Formula  Space group  Method  Surface formation energy [J/m^2]
Al2HgP4Sn(102) surface  I-4  DFT-r2SCAN  0.8